When initially bare Si(111), with adatoms and rest atoms (2×2), after adsorbing 3.9 I per nm² (1.53 nm² cell) is calculated with r2SCAN+rVV10 (remark: a rebuilt layer, which a real surface needn't reach; from a provisional projection), the mean ICOHP of the intact back bonds to Si before the modification (surface Si bonded to 1 I of the added atoms) is -4.73 eV and the mean ICOHP of the intact back bonds to Si after the modification (surface Si bonded to 1 I of the added atoms) is -4.81 eV.
We ran r2SCAN+rVV10 on TiSi2(C54)(001), rearranged from the bare surface, at 30.6 adsorbed F per nm² (1.57 nm² slab cell) (remark: a rebuilt layer, which a real surface needn't reach; from a provisional projection) and found that its mean ICOHP of the intact back bonds to Si before the modification (lifted surface Si bonded to 3 F of the added atoms) is -5.66 eV and its mean ICOHP of the intact back bonds to Si after the modification (lifted surface Si bonded to 3 F of the added atoms) is -6.15 eV.